Relaxed structures from a DFT study of an adlayer of Cp on Rh(100)

They can include metastable forms and reference structures, such as a clean host or a free molecule. Learned potentials proposed many of the starting structures, and made any amorphous part.

A slab (C5H5Rh125), relaxed in rev-vdW-DF2 with the first 75 atoms held:
135
Lattice="13.4753 0 0 0 13.4753 0 0 0 25" pbc="T T F"
Rh 0 0 6
Rh 2.695 0 6
Rh 5.39 0 6
Rh 8.085 0 6
Rh 10.78 0 6
Rh 0 2.695 6
Rh 2.695 2.695 6
Rh 5.39 2.695 6
Rh 8.085 2.695 6
Rh 10.78 2.695 6
Rh 0 5.39 6
Rh 2.695 5.39 6
Rh 5.39 5.39 6
Rh 8.085 5.39 6
Rh 10.78 5.39 6
Rh 0 8.085 6
Rh 2.695 8.085 6
Rh 5.39 8.085 6
Rh 8.085 8.085 6
Rh 10.78 8.085 6
Rh 0 10.78 6
Rh 2.695 10.78 6
Rh 5.39 10.78 6
Rh 8.085 10.78 6
Rh 10.78 10.78 6
Rh 1.348 1.348 7.906
Rh 4.043 1.348 7.906
Rh 6.738 1.348 7.906
Rh 9.433 1.348 7.906
Rh 12.128 1.348 7.906
Rh 1.348 4.043 7.906
Rh 4.043 4.043 7.906
Rh 6.738 4.043 7.906
Rh 9.433 4.043 7.906
Rh 12.128 4.043 7.906
Rh 1.348 6.738 7.906
Rh 4.043 6.738 7.906
Rh 6.738 6.738 7.906
Rh 9.433 6.738 7.906
Rh 12.128 6.738 7.906
Rh 1.348 9.433 7.906
Rh 4.043 9.433 7.906
Rh 6.738 9.433 7.906
Rh 9.433 9.433 7.906
Rh 12.128 9.433 7.906
Rh 1.348 12.128 7.906
Rh 4.043 12.128 7.906
Rh 6.738 12.128 7.906
Rh 9.433 12.128 7.906
Rh 12.128 12.128 7.906
Rh 0 0 9.811
Rh 2.695 0 9.811
Rh 5.39 0 9.811
Rh 8.085 0 9.811
Rh 10.78 0 9.811
Rh 0 2.695 9.811
Rh 2.695 2.695 9.811
Rh 5.39 2.695 9.811
Rh 8.085 2.695 9.811
Rh 10.78 2.695 9.811
Rh 0 5.39 9.811
Rh 2.695 5.39 9.811
Rh 5.39 5.39 9.811
Rh 8.085 5.39 9.811
Rh 10.78 5.39 9.811
Rh 0 8.085 9.811
Rh 2.695 8.085 9.811
Rh 5.39 8.085 9.811
Rh 8.085 8.085 9.811
Rh 10.78 8.085 9.811
Rh 0 10.78 9.811
Rh 2.695 10.78 9.811
Rh 5.39 10.78 9.811
Rh 8.085 10.78 9.811
Rh 10.78 10.78 9.811
Rh 1.346 1.348 11.731
Rh 4.041 1.345 11.728
Rh 6.737 1.347 11.726
Rh 9.434 1.348 11.728
Rh 12.128 1.349 11.731
Rh 1.345 4.042 11.731
Rh 4.039 4.041 11.725
Rh 6.737 4.044 11.724
Rh 9.435 4.046 11.727
Rh 12.127 4.043 11.731
Rh 1.347 6.736 11.728
Rh 4.042 6.735 11.737
Rh 6.737 6.739 11.747
Rh 12.124 6.736 11.727
Rh 9.421 6.75 11.748
Rh 1.347 9.433 11.726
Rh 4.042 9.43 11.741
Rh 6.743 9.427 11.722
Rh 9.431 9.434 11.748
Rh 12.126 9.433 11.724
Rh 1.349 12.129 11.728
Rh 4.042 12.128 11.739
Rh 6.74 12.128 11.741
Rh 9.435 12.128 11.737
Rh 12.129 12.132 11.725
Rh 2.695 -0.001 13.557
Rh 5.388 0.016 13.555
Rh 8.087 0.02 13.552
Rh 10.781 0.001 13.557
Rh 0 2.695 13.558
Rh 2.696 2.695 13.557
Rh 5.389 2.694 13.556
Rh 8.086 2.695 13.557
Rh 10.777 2.697 13.557
Rh 2.694 5.389 13.557
Rh 5.383 5.364 13.554
Rh 8.084 5.363 13.552
Rh 10.779 5.391 13.559
Rh 13.474 5.393 13.557
Rh 0 8.085 13.557
Rh 2.675 8.083 13.552
Rh 5.383 8.089 13.599
Rh 10.807 8.086 13.552
Rh 0 10.781 13.556
Rh 2.678 10.782 13.555
Rh 5.403 10.764 13.601
Rh 8.08 10.79 13.603
Rh 10.806 10.788 13.554
Rh 0 13.474 13.557
Rh 8.104 8.065 13.665
C 5.773 8.709 15.608
C 5.971 10.174 15.581
C 7.429 10.421 15.61
C 7.098 8.086 15.678
C 8.096 9.121 15.677
H 7.257 7.082 16.071
H 4.915 8.272 16.131
H 9.11 8.998 16.056
H 5.292 10.828 16.142
H 7.835 11.297 16.126

A slab (C5H5Rh125), relaxed in rev-vdW-DF2 with the first 75 atoms held:
135
Lattice="13.4753 0 0 0 13.4753 0 0 0 25" pbc="T T F"
Rh 0 0 6
Rh 2.695 0 6
Rh 5.39 0 6
Rh 8.085 0 6
Rh 10.78 0 6
Rh 0 2.695 6
Rh 2.695 2.695 6
Rh 5.39 2.695 6
Rh 8.085 2.695 6
Rh 10.78 2.695 6
Rh 0 5.39 6
Rh 2.695 5.39 6
Rh 5.39 5.39 6
Rh 8.085 5.39 6
Rh 10.78 5.39 6
Rh 0 8.085 6
Rh 2.695 8.085 6
Rh 5.39 8.085 6
Rh 8.085 8.085 6
Rh 10.78 8.085 6
Rh 0 10.78 6
Rh 2.695 10.78 6
Rh 5.39 10.78 6
Rh 8.085 10.78 6
Rh 10.78 10.78 6
Rh 1.348 1.348 7.906
Rh 4.043 1.348 7.906
Rh 6.738 1.348 7.906
Rh 9.433 1.348 7.906
Rh 12.128 1.348 7.906
Rh 1.348 4.043 7.906
Rh 4.043 4.043 7.906
Rh 6.738 4.043 7.906
Rh 9.433 4.043 7.906
Rh 12.128 4.043 7.906
Rh 1.348 6.738 7.906
Rh 4.043 6.738 7.906
Rh 6.738 6.738 7.906
Rh 9.433 6.738 7.906
Rh 12.128 6.738 7.906
Rh 1.348 9.433 7.906
Rh 4.043 9.433 7.906
Rh 6.738 9.433 7.906
Rh 9.433 9.433 7.906
Rh 12.128 9.433 7.906
Rh 1.348 12.128 7.906
Rh 4.043 12.128 7.906
Rh 6.738 12.128 7.906
Rh 9.433 12.128 7.906
Rh 12.128 12.128 7.906
Rh 0 0 9.811
Rh 2.695 0 9.811
Rh 5.39 0 9.811
Rh 8.085 0 9.811
Rh 10.78 0 9.811
Rh 0 2.695 9.811
Rh 2.695 2.695 9.811
Rh 5.39 2.695 9.811
Rh 8.085 2.695 9.811
Rh 10.78 2.695 9.811
Rh 0 5.39 9.811
Rh 2.695 5.39 9.811
Rh 5.39 5.39 9.811
Rh 8.085 5.39 9.811
Rh 10.78 5.39 9.811
Rh 0 8.085 9.811
Rh 2.695 8.085 9.811
Rh 5.39 8.085 9.811
Rh 8.085 8.085 9.811
Rh 10.78 8.085 9.811
Rh 0 10.78 9.811
Rh 2.695 10.78 9.811
Rh 5.39 10.78 9.811
Rh 8.085 10.78 9.811
Rh 10.78 10.78 9.811
Rh 1.347 1.345 11.731
Rh 4.041 1.347 11.728
Rh 6.738 1.348 11.725
Rh 9.434 1.349 11.728
Rh 12.129 1.347 11.731
Rh 1.346 4.039 11.725
Rh 4.041 4.042 11.737
Rh 6.735 4.043 11.741
Rh 9.433 4.042 11.739
Rh 12.126 4.041 11.728
Rh 1.349 6.737 11.724
Rh 4.044 6.736 11.748
Rh 6.732 6.743 11.723
Rh 9.434 6.74 11.741
Rh 12.128 6.737 11.726
Rh 1.351 9.435 11.727
Rh 4.055 9.42 11.748
Rh 6.738 9.431 11.747
Rh 9.434 9.435 11.737
Rh 12.128 9.434 11.728
Rh 1.348 12.128 11.731
Rh 4.041 12.124 11.727
Rh 6.738 12.126 11.725
Rh 9.437 12.129 11.725
Rh 12.13 12.129 11.731
Rh 0 0 13.558
Rh 5.39 0 13.557
Rh 8.086 0.001 13.556
Rh 10.779 0 13.557
Rh 0 2.696 13.557
Rh 2.694 2.694 13.557
Rh 5.389 2.675 13.552
Rh 8.087 2.678 13.555
Rh 10.78 2.696 13.557
Rh -0.001 5.389 13.556
Rh 2.669 5.383 13.553
Rh 5.395 5.38 13.603
Rh 8.072 5.405 13.601
Rh 10.797 5.389 13.555
Rh 0 8.086 13.557
Rh 2.668 8.085 13.552
Rh 8.091 8.08 13.6
Rh 10.8 8.087 13.553
Rh 0.002 10.778 13.557
Rh 2.696 10.779 13.559
Rh 5.391 10.807 13.552
Rh 8.092 10.806 13.554
Rh 10.781 10.781 13.557
Rh 2.698 13.474 13.557
Rh 5.372 8.106 13.666
C 6.048 5.737 15.611
C 7.504 5.991 15.58
C 7.695 7.458 15.607
C 5.375 7.033 15.679
C 6.367 8.073 15.678
H 5.645 4.857 16.124
H 8.187 5.341 16.142
H 4.36 7.151 16.057
H 8.55 7.897 16.131
H 6.204 9.075 16.075

A slab (C10H10Rh125), relaxed in rev-vdW-DF2 with the first 75 atoms held:
145
Lattice="13.4753 0 0 0 13.4753 0 0 0 25" pbc="T T F"
Rh 0 0 6
Rh 2.695 0 6
Rh 5.39 0 6
Rh 8.085 0 6
Rh 10.78 0 6
Rh 0 2.695 6
Rh 2.695 2.695 6
Rh 5.39 2.695 6
Rh 8.085 2.695 6
Rh 10.78 2.695 6
Rh 0 5.39 6
Rh 2.695 5.39 6
Rh 5.39 5.39 6
Rh 8.085 5.39 6
Rh 10.78 5.39 6
Rh 0 8.085 6
Rh 2.695 8.085 6
Rh 5.39 8.085 6
Rh 8.085 8.085 6
Rh 10.78 8.085 6
Rh 0 10.78 6
Rh 2.695 10.78 6
Rh 5.39 10.78 6
Rh 8.085 10.78 6
Rh 10.78 10.78 6
Rh 1.348 1.348 7.906
Rh 4.043 1.348 7.906
Rh 6.738 1.348 7.906
Rh 9.433 1.348 7.906
Rh 12.128 1.348 7.906
Rh 1.348 4.043 7.906
Rh 4.043 4.043 7.906
Rh 6.738 4.043 7.906
Rh 9.433 4.043 7.906
Rh 12.128 4.043 7.906
Rh 1.348 6.738 7.906
Rh 4.043 6.738 7.906
Rh 6.738 6.738 7.906
Rh 9.433 6.738 7.906
Rh 12.128 6.738 7.906
Rh 1.348 9.433 7.906
Rh 4.043 9.433 7.906
Rh 6.738 9.433 7.906
Rh 9.433 9.433 7.906
Rh 12.128 9.433 7.906
Rh 1.348 12.128 7.906
Rh 4.043 12.128 7.906
Rh 6.738 12.128 7.906
Rh 9.433 12.128 7.906
Rh 12.128 12.128 7.906
Rh 0 0 9.811
Rh 2.695 0 9.811
Rh 5.39 0 9.811
Rh 8.085 0 9.811
Rh 10.78 0 9.811
Rh 0 2.695 9.811
Rh 2.695 2.695 9.811
Rh 5.39 2.695 9.811
Rh 8.085 2.695 9.811
Rh 10.78 2.695 9.811
Rh 0 5.39 9.811
Rh 2.695 5.39 9.811
Rh 5.39 5.39 9.811
Rh 8.085 5.39 9.811
Rh 10.78 5.39 9.811
Rh 0 8.085 9.811
Rh 2.695 8.085 9.811
Rh 5.39 8.085 9.811
Rh 8.085 8.085 9.811
Rh 10.78 8.085 9.811
Rh 0 10.78 9.811
Rh 2.695 10.78 9.811
Rh 5.39 10.78 9.811
Rh 8.085 10.78 9.811
Rh 10.78 10.78 9.811
Rh 1.342 1.347 11.724
Rh 4.042 1.345 11.722
Rh 6.739 1.345 11.733
Rh 9.432 1.347 11.747
Rh 12.114 1.359 11.747
Rh 1.347 4.044 11.732
Rh 4.043 4.043 11.735
Rh 6.741 4.04 11.745
Rh 9.44 4.033 11.717
Rh 12.128 4.041 11.744
Rh 1.35 6.745 11.735
Rh 4.049 6.746 11.719
Rh 9.435 6.738 11.735
Rh 12.131 6.738 11.73
Rh 1.348 9.437 11.736
Rh 4.041 9.432 11.748
Rh 6.723 9.418 11.744
Rh 9.429 9.435 11.722
Rh 12.129 9.435 11.724
Rh 1.343 12.13 11.725
Rh 4.04 12.125 11.724
Rh 6.736 12.123 11.721
Rh 9.432 12.129 11.724
Rh 12.128 12.132 11.727
Rh 6.736 6.737 11.752
Rh 5.372 2.674 13.547
Rh 8.111 8.101 13.55
Rh 0 0.002 13.558
Rh 2.693 0.004 13.555
Rh 5.389 0 13.556
Rh 0.028 2.697 13.551
Rh 2.694 2.678 13.554
Rh 8.076 2.699 13.603
Rh 0.009 5.396 13.553
Rh 2.709 5.404 13.6
Rh 5.367 5.384 13.594
Rh 8.124 5.372 13.596
Rh 10.778 5.396 13.596
Rh 2.685 8.082 13.601
Rh 10.784 8.105 13.552
Rh 13.456 8.088 13.551
Rh 2.687 10.807 13.553
Rh 5.391 10.808 13.551
Rh 8.083 10.779 13.557
Rh 10.779 10.777 13.556
Rh 13.472 10.783 13.556
Rh 8.075 13.448 13.551
Rh 10.779 13.448 13.552
Rh 10.803 2.675 13.667
Rh 5.413 8.103 13.669
C 8.446 3.344 15.608
C 8.706 4.8 15.575
C 10.175 4.986 15.604
C 4.754 5.787 15.601
C 3.287 5.985 15.578
C 3.04 7.443 15.611
C 9.741 2.667 15.682
C 10.784 3.655 15.681
C 5.375 7.114 15.675
C 4.339 8.11 15.68
H 9.855 1.65 16.055
H 7.568 2.943 16.127
H 11.787 3.488 16.074
H 5.183 4.929 16.132
H 2.636 5.307 16.143
H 10.615 5.839 16.132
H 6.377 7.278 16.073
H 2.163 7.851 16.124
H 4.463 9.125 16.056
H 8.068 5.48 16.154

A slab (C10H10Rh125), relaxed in rev-vdW-DF2 with the first 75 atoms held:
145
Lattice="13.4753 0 0 0 13.4753 0 0 0 25" pbc="T T F"
Rh 0 0 6
Rh 2.695 0 6
Rh 5.39 0 6
Rh 8.085 0 6
Rh 10.78 0 6
Rh 0 2.695 6
Rh 2.695 2.695 6
Rh 5.39 2.695 6
Rh 8.085 2.695 6
Rh 10.78 2.695 6
Rh 0 5.39 6
Rh 2.695 5.39 6
Rh 5.39 5.39 6
Rh 8.085 5.39 6
Rh 10.78 5.39 6
Rh 0 8.085 6
Rh 2.695 8.085 6
Rh 5.39 8.085 6
Rh 8.085 8.085 6
Rh 10.78 8.085 6
Rh 0 10.78 6
Rh 2.695 10.78 6
Rh 5.39 10.78 6
Rh 8.085 10.78 6
Rh 10.78 10.78 6
Rh 1.348 1.348 7.906
Rh 4.043 1.348 7.906
Rh 6.738 1.348 7.906
Rh 9.433 1.348 7.906
Rh 12.128 1.348 7.906
Rh 1.348 4.043 7.906
Rh 4.043 4.043 7.906
Rh 6.738 4.043 7.906
Rh 9.433 4.043 7.906
Rh 12.128 4.043 7.906
Rh 1.348 6.738 7.906
Rh 4.043 6.738 7.906
Rh 6.738 6.738 7.906
Rh 9.433 6.738 7.906
Rh 12.128 6.738 7.906
Rh 1.348 9.433 7.906
Rh 4.043 9.433 7.906
Rh 6.738 9.433 7.906
Rh 9.433 9.433 7.906
Rh 12.128 9.433 7.906
Rh 1.348 12.128 7.906
Rh 4.043 12.128 7.906
Rh 6.738 12.128 7.906
Rh 9.433 12.128 7.906
Rh 12.128 12.128 7.906
Rh 0 0 9.811
Rh 2.695 0 9.811
Rh 5.39 0 9.811
Rh 8.085 0 9.811
Rh 10.78 0 9.811
Rh 0 2.695 9.811
Rh 2.695 2.695 9.811
Rh 5.39 2.695 9.811
Rh 8.085 2.695 9.811
Rh 10.78 2.695 9.811
Rh 0 5.39 9.811
Rh 2.695 5.39 9.811
Rh 5.39 5.39 9.811
Rh 8.085 5.39 9.811
Rh 10.78 5.39 9.811
Rh 0 8.085 9.811
Rh 2.695 8.085 9.811
Rh 5.39 8.085 9.811
Rh 8.085 8.085 9.811
Rh 10.78 8.085 9.811
Rh 0 10.78 9.811
Rh 2.695 10.78 9.811
Rh 5.39 10.78 9.811
Rh 8.085 10.78 9.811
Rh 10.78 10.78 9.811
Rh 1.346 1.346 11.736
Rh 4.044 1.346 11.733
Rh 6.739 1.349 11.73
Rh 9.434 1.351 11.744
Rh 1.345 4.044 11.717
Rh 4.044 4.043 11.722
Rh 6.737 4.042 11.74
Rh 9.438 4.038 11.722
Rh 12.124 4.042 11.744
Rh 1.348 6.744 11.717
Rh 4.046 6.743 11.724
Rh 6.737 6.738 11.739
Rh 9.433 6.738 11.74
Rh 12.126 6.737 11.73
Rh 1.348 9.437 11.747
Rh 4.029 9.447 11.748
Rh 6.732 9.429 11.724
Rh 9.432 9.431 11.722
Rh 12.129 9.431 11.733
Rh 1.352 12.123 11.721
Rh 4.038 12.128 11.747
Rh 6.732 12.127 11.717
Rh 9.431 12.13 11.717
Rh 12.129 12.129 11.736
Rh 12.114 1.361 11.755
Rh 0.026 2.715 13.55
Rh 10.761 13.449 13.55
Rh 2.688 0.011 13.6
Rh 5.415 0.006 13.552
Rh 2.696 2.715 13.551
Rh 5.371 2.694 13.551
Rh 8.076 2.701 13.601
Rh 0.025 5.397 13.552
Rh 2.696 5.391 13.555
Rh 5.371 5.394 13.553
Rh 8.098 5.377 13.598
Rh 10.775 5.399 13.6
Rh 2.694 8.058 13.552
Rh 5.389 8.086 13.558
Rh 8.082 8.105 13.553
Rh 10.782 8.104 13.551
Rh 13.469 8.061 13.552
Rh 5.418 10.782 13.552
Rh 8.084 10.78 13.555
Rh 10.76 10.779 13.551
Rh 13.464 10.787 13.6
Rh 0.01 13.465 13.6
Rh 8.078 13.45 13.552
Rh 10.801 2.674 13.67
Rh 2.713 10.763 13.667
C 8.448 3.342 15.607
C 8.674 4.804 15.577
C 10.136 5.023 15.607
C 0.361 11.429 15.607
C 0.587 12.891 15.578
C 2.049 13.11 15.606
C 9.759 2.695 15.678
C 10.778 3.709 15.678
C 1.672 10.782 15.676
C 2.691 11.796 15.676
H 13.398 0.082 16.144
H 2.472 0.502 16.124
H 9.895 1.684 16.063
H 7.579 2.923 16.125
H 11.787 3.569 16.065
H 8.008 5.472 16.138
H 10.559 5.89 16.125
H 1.81 9.771 16.061
H 12.967 11.009 16.123
H 3.7 11.653 16.063

A slab (C10H10Rh125), relaxed in rev-vdW-DF2 with the first 75 atoms held:
145
Lattice="13.4753 0 0 0 13.4753 0 0 0 25" pbc="T T F"
Rh 0 0 6
Rh 2.695 0 6
Rh 5.39 0 6
Rh 8.085 0 6
Rh 10.78 0 6
Rh 0 2.695 6
Rh 2.695 2.695 6
Rh 5.39 2.695 6
Rh 8.085 2.695 6
Rh 10.78 2.695 6
Rh 0 5.39 6
Rh 2.695 5.39 6
Rh 5.39 5.39 6
Rh 8.085 5.39 6
Rh 10.78 5.39 6
Rh 0 8.085 6
Rh 2.695 8.085 6
Rh 5.39 8.085 6
Rh 8.085 8.085 6
Rh 10.78 8.085 6
Rh 0 10.78 6
Rh 2.695 10.78 6
Rh 5.39 10.78 6
Rh 8.085 10.78 6
Rh 10.78 10.78 6
Rh 1.348 1.348 7.906
Rh 4.043 1.348 7.906
Rh 6.738 1.348 7.906
Rh 9.433 1.348 7.906
Rh 12.128 1.348 7.906
Rh 1.348 4.043 7.906
Rh 4.043 4.043 7.906
Rh 6.738 4.043 7.906
Rh 9.433 4.043 7.906
Rh 12.128 4.043 7.906
Rh 1.348 6.738 7.906
Rh 4.043 6.738 7.906
Rh 6.738 6.738 7.906
Rh 9.433 6.738 7.906
Rh 12.128 6.738 7.906
Rh 1.348 9.433 7.906
Rh 4.043 9.433 7.906
Rh 6.738 9.433 7.906
Rh 9.433 9.433 7.906
Rh 12.128 9.433 7.906
Rh 1.348 12.128 7.906
Rh 4.043 12.128 7.906
Rh 6.738 12.128 7.906
Rh 9.433 12.128 7.906
Rh 12.128 12.128 7.906
Rh 0 0 9.811
Rh 2.695 0 9.811
Rh 5.39 0 9.811
Rh 8.085 0 9.811
Rh 10.78 0 9.811
Rh 0 2.695 9.811
Rh 2.695 2.695 9.811
Rh 5.39 2.695 9.811
Rh 8.085 2.695 9.811
Rh 10.78 2.695 9.811
Rh 0 5.39 9.811
Rh 2.695 5.39 9.811
Rh 5.39 5.39 9.811
Rh 8.085 5.39 9.811
Rh 10.78 5.39 9.811
Rh 0 8.085 9.811
Rh 2.695 8.085 9.811
Rh 5.39 8.085 9.811
Rh 8.085 8.085 9.811
Rh 10.78 8.085 9.811
Rh 0 10.78 9.811
Rh 2.695 10.78 9.811
Rh 5.39 10.78 9.811
Rh 8.085 10.78 9.811
Rh 10.78 10.78 9.811
Rh 1.346 1.345 11.724
Rh 4.047 1.345 11.722
Rh 9.434 1.349 11.748
Rh 12.128 1.343 11.736
Rh 6.752 1.362 11.744
Rh 1.345 4.043 11.731
Rh 4.04 4.043 11.735
Rh 9.427 4.035 11.719
Rh 12.126 4.035 11.735
Rh 1.348 6.74 11.743
Rh 4.035 6.748 11.717
Rh 6.734 6.741 11.745
Rh 9.432 6.738 11.735
Rh 12.129 6.736 11.732
Rh 1.361 9.421 11.747
Rh 4.043 9.433 11.747
Rh 6.736 9.435 11.733
Rh 9.433 9.435 11.722
Rh 12.133 9.433 11.724
Rh 1.347 12.123 11.727
Rh 4.043 12.127 11.724
Rh 6.74 12.133 11.721
Rh 9.436 12.13 11.724
Rh 12.132 12.126 11.725
Rh 6.74 4.043 11.753
Rh 5.365 2.679 13.549
Rh 8.103 8.107 13.547
Rh 2.696 0.003 13.556
Rh 5.392 0.002 13.557
Rh 0.019 2.693 13.551
Rh 2.692 2.675 13.551
Rh 10.79 2.698 13.601
Rh 2.698 5.383 13.596
Rh 5.352 5.409 13.596
Rh 8.108 5.396 13.594
Rh 10.766 5.376 13.6
Rh 13.466 5.384 13.553
Rh 5.399 8.081 13.602
Rh 10.782 8.102 13.554
Rh 13.448 8.083 13.551
Rh 0 10.778 13.558
Rh 2.696 10.808 13.552
Rh 5.4 10.808 13.552
Rh 8.086 10.78 13.556
Rh 10.783 10.777 13.555
Rh 8.084 13.448 13.551
Rh 10.788 13.448 13.553
Rh 0.003 13.473 13.556
Rh 8.062 2.677 13.669
Rh 2.674 8.106 13.668
C 10.437 3.34 15.611
C 10.187 4.797 15.578
C 8.719 4.993 15.601
C 3.308 5.784 15.605
C 4.775 5.985 15.574
C 5.02 7.445 15.607
C 9.139 2.67 15.68
C 8.101 3.664 15.675
C 2.685 7.109 15.681
C 3.717 8.108 15.681
H 9.018 1.655 16.055
H 11.315 2.934 16.123
H 7.099 3.498 16.073
H 2.876 4.926 16.13
H 10.836 5.477 16.145
H 8.289 5.849 16.132
H 1.679 7.264 16.07
H 5.892 7.854 16.128
H 3.592 9.122 16.06
H 5.421 5.312 16.154

A slab (C10H10Rh125), relaxed in rev-vdW-DF2 with the first 75 atoms held:
145
Lattice="13.4753 0 0 0 13.4753 0 0 0 25" pbc="T T F"
Rh 0 0 6
Rh 2.695 0 6
Rh 5.39 0 6
Rh 8.085 0 6
Rh 10.78 0 6
Rh 0 2.695 6
Rh 2.695 2.695 6
Rh 5.39 2.695 6
Rh 8.085 2.695 6
Rh 10.78 2.695 6
Rh 0 5.39 6
Rh 2.695 5.39 6
Rh 5.39 5.39 6
Rh 8.085 5.39 6
Rh 10.78 5.39 6
Rh 0 8.085 6
Rh 2.695 8.085 6
Rh 5.39 8.085 6
Rh 8.085 8.085 6
Rh 10.78 8.085 6
Rh 0 10.78 6
Rh 2.695 10.78 6
Rh 5.39 10.78 6
Rh 8.085 10.78 6
Rh 10.78 10.78 6
Rh 1.348 1.348 7.906
Rh 4.043 1.348 7.906
Rh 6.738 1.348 7.906
Rh 9.433 1.348 7.906
Rh 12.128 1.348 7.906
Rh 1.348 4.043 7.906
Rh 4.043 4.043 7.906
Rh 6.738 4.043 7.906
Rh 9.433 4.043 7.906
Rh 12.128 4.043 7.906
Rh 1.348 6.738 7.906
Rh 4.043 6.738 7.906
Rh 6.738 6.738 7.906
Rh 9.433 6.738 7.906
Rh 12.128 6.738 7.906
Rh 1.348 9.433 7.906
Rh 4.043 9.433 7.906
Rh 6.738 9.433 7.906
Rh 9.433 9.433 7.906
Rh 12.128 9.433 7.906
Rh 1.348 12.128 7.906
Rh 4.043 12.128 7.906
Rh 6.738 12.128 7.906
Rh 9.433 12.128 7.906
Rh 12.128 12.128 7.906
Rh 0 0 9.811
Rh 2.695 0 9.811
Rh 5.39 0 9.811
Rh 8.085 0 9.811
Rh 10.78 0 9.811
Rh 0 2.695 9.811
Rh 2.695 2.695 9.811
Rh 5.39 2.695 9.811
Rh 8.085 2.695 9.811
Rh 10.78 2.695 9.811
Rh 0 5.39 9.811
Rh 2.695 5.39 9.811
Rh 5.39 5.39 9.811
Rh 8.085 5.39 9.811
Rh 10.78 5.39 9.811
Rh 0 8.085 9.811
Rh 2.695 8.085 9.811
Rh 5.39 8.085 9.811
Rh 8.085 8.085 9.811
Rh 10.78 8.085 9.811
Rh 0 10.78 9.811
Rh 2.695 10.78 9.811
Rh 5.39 10.78 9.811
Rh 8.085 10.78 9.811
Rh 10.78 10.78 9.811
Rh 1.346 1.35 11.736
Rh 4.041 1.348 11.724
Rh 6.741 1.35 11.722
Rh 9.447 1.336 11.743
Rh 12.13 1.347 11.749
Rh 1.35 4.043 11.724
Rh 4.04 4.042 11.724
Rh 6.737 4.044 11.723
Rh 9.432 4.043 11.722
Rh 12.128 4.041 11.723
Rh 1.349 6.737 11.724
Rh 4.043 6.734 11.736
Rh 6.736 6.738 11.748
Rh 9.418 6.75 11.744
Rh 12.124 6.736 11.722
Rh 1.348 9.434 11.732
Rh 4.042 9.427 11.737
Rh 6.741 9.423 11.717
Rh 12.126 9.432 11.735
Rh 1.348 12.134 11.738
Rh 4.043 12.126 11.732
Rh 6.74 12.128 11.735
Rh 9.439 12.129 11.75
Rh 12.125 12.138 11.717
Rh 9.427 9.432 11.75
Rh 8.062 0.018 13.547
Rh 10.804 8.067 13.548
Rh 2.717 0 13.551
Rh 5.388 0.017 13.554
Rh 0.007 2.723 13.553
Rh 2.697 2.696 13.556
Rh 5.391 2.691 13.555
Rh 8.086 2.694 13.557
Rh 10.777 2.725 13.55
Rh -0.001 5.394 13.555
Rh 2.693 5.389 13.556
Rh 5.383 5.362 13.553
Rh 8.088 5.361 13.55
Rh 10.779 5.391 13.557
Rh 0.002 8.068 13.554
Rh 2.674 8.085 13.551
Rh 5.376 8.088 13.603
Rh 2.696 10.78 13.554
Rh 5.402 10.766 13.598
Rh 8.056 10.782 13.594
Rh 10.81 10.781 13.593
Rh 13.464 10.793 13.598
Rh 0.016 13.474 13.606
Rh 10.759 0.016 13.663
Rh 8.106 8.067 13.667
C 5.71 8.738 15.614
C 5.98 10.191 15.578
C 7.451 10.366 15.599
C 11.409 11.21 15.597
C 12.883 11.356 15.579
C 13.182 12.802 15.617
C 11.913 0.041 15.677
C 6.996 8.05 15.679
C 8.05 9.027 15.673
C 10.836 12.562 15.67
H 11.824 1.066 16.037
H 7.104 7.03 16.047
H 4.824 8.343 16.121
H 9.045 8.847 16.082
H 10.953 10.377 16.145
H 0.031 10.65 16.143
H 5.341 10.881 16.143
H 7.89 11.211 16.141
H 9.849 12.763 16.089
H 0.603 13.18 16.117
